Calculated properties

* wurtzite gallium nitride (No. 186), complex of the F interstitial and B at the Ga position (F_{i}–B_{Ga}), charge 0, C1 but nearly Cs symmetry, local vibrational mode: the 7th highest of 7, in a phonon gap: r2SCAN fraction of the mode's kinetic energy on one N atom 2.00 Å from the defect F atom 0.31, fractional contribution of the defect's fluorine atom to the kinetic energy of the mode 0.23, fractional contribution of the defect's boron atom to the kinetic energy of the mode 0.07, mode KE fraction on one nearby Ga 0.06, fraction of the mode's kinetic energy on one N atom 1.63 Å from the defect B atom 0.03, angle between the c axis and the displacement of the defect F atom 76 degrees